Computed values

PBE0-D3(BJ) predicts that the gas-phase reaction ZrF4(thf) → ZrF4 + THF (thf: tetrahydrofuran) has a Zr-O distance to the leaving ligand in the reactant of 2.325 Å, a total Wiberg-Mayer bond order to the leaving ligand of 0.26, a relaxed force constant of the bond that breaks of 84 N/m, a Bader charge on the leaving ligand in the reactant of 0.07 e and an electronic dissociation energy to unrelaxed fragments of 119 kJ/mol.
PBE0-D3(BJ) predicts that the gas-phase reaction Zr(MeCp)2Me(OMe) → Zr(MeCp)2Me + OMe has a Zr-O distance to the leaving ligand in the reactant of 1.939 Å, a total Wiberg-Mayer bond order to the leaving ligand of 0.98, a relaxed force constant of the bond that breaks of 307 N/m, a Bader charge on the leaving ligand in the reactant of -0.65 e and an electronic dissociation energy to unrelaxed fragments of 468 kJ/mol.
PBE0-D3(BJ) gives the gas-phase reaction ZrF2(OH)2 → ZrF2(OH) + OH a Zr-O distance to the leaving ligand in the reactant of 1.908 Å, a total Wiberg-Mayer bond order to the leaving ligand of 1.03, a relaxed force constant of the bond that breaks of 378 N/m, a Bader charge on the leaving ligand in the reactant of -0.65 e and an electronic dissociation energy to unrelaxed fragments of 553 kJ/mol.
PBE0-D3(BJ) gives the gas-phase reaction ZrCl3(OtBu) → ZrCl3 + OtBu a Zr-O distance to the leaving ligand in the reactant of 1.856 Å, a total Wiberg-Mayer bond order to the leaving ligand of 1.21, a relaxed force constant of the bond that breaks of 472 N/m, a Bader charge on the leaving ligand in the reactant of -0.52 e and an electronic dissociation energy to unrelaxed fragments of 521 kJ/mol.
PBE0-D3(BJ) predicts that the gas-phase reaction Zr(OH)2 → Zr(OH) + OH (remark: a ground state's spin is unsure) has a Zr-O distance to the leaving ligand in the reactant of 1.912 Å, a total Wiberg-Mayer bond order to the leaving ligand of 1.08, a relaxed force constant of the bond that breaks of 353 N/m, a Bader charge on the leaving ligand in the reactant of -0.70 e and an electronic dissociation energy to unrelaxed fragments of 541 kJ/mol.
PBE0-D3(BJ) gives the gas-phase reaction ZrCl3(OPh) → ZrCl3 + OPh a Zr-O distance to the leaving ligand in the reactant of 1.881 Å, a total Wiberg-Mayer bond order to the leaving ligand of 1.08, a relaxed force constant of the bond that breaks of 431 N/m, a Bader charge on the leaving ligand in the reactant of -0.57 e and an electronic dissociation energy to unrelaxed fragments of 457 kJ/mol.
PBE0-D3(BJ) predicts that the gas-phase reaction ZrMe(OMe)3 → ZrMe(OMe)2 + OMe has a Zr-O distance to the leaving ligand in the reactant of 1.920 Å, a total Wiberg-Mayer bond order to the leaving ligand of 0.99, a relaxed force constant of the bond that breaks of 380 N/m, a Bader charge on the leaving ligand in the reactant of -0.65 e and an electronic dissociation energy to unrelaxed fragments of 510 kJ/mol.
PBE0-D3(BJ) predicts that the gas-phase reaction Zr(OSiMe3)4 → Zr(OSiMe3)3 + OSiMe3 has a Zr-O distance to the leaving ligand in the reactant of 1.940 Å, a total Wiberg-Mayer bond order to the leaving ligand of 0.93, a relaxed force constant of the bond that breaks of 351 N/m, a Bader charge on the leaving ligand in the reactant of -0.67 e and an electronic dissociation energy to unrelaxed fragments of 578 kJ/mol.
PBE0-D3(BJ) predicts that the gas-phase reaction Zr(OMe)3(OtBu) → Zr(OMe)2(OtBu) + OMe has a Zr-O distance to the leaving ligand in the reactant of 1.927 Å, a total Wiberg-Mayer bond order to the leaving ligand of 0.94, a relaxed force constant of the bond that breaks of 375 N/m, a Bader charge on the leaving ligand in the reactant of -0.67 e and an electronic dissociation energy to unrelaxed fragments of 495 kJ/mol.